CuAuIn2Te4 (I-4) was studied in MS2 (remark: doubtful: it includes the strain energy of another functional's geometry), where its energy of mixing ΔE_mix (reference states: AuInTe₂ and CuInTe₂, both in space group I4̄2d) equals 0.716 meV/atom.